Crystal	Symmetry	Case	Method	Remark	D(E) averaged from about 0.4 eV below to about 0.4 eV above E$_F$ [states/eV per atom]
A15 Ta3Au	Pm-3n	Nb substituting for Au, 25% Nb	WC	-	0.877
Zr5CoSb3	P63/mcm	-	DFT (LDA)	-	0.734
orthorhombic Hf1 Si2 Ta1 W2	Fmm2, No. 42	-	mBEEF	-	0.653
LaPdZnGe2	I-4m2	neutral La-on-Pd antisite, 25-atom cell	DFT-PBEsol	doubtful: the average over energy may be far from the value at the Fermi level itself, and can even change the other way	0.354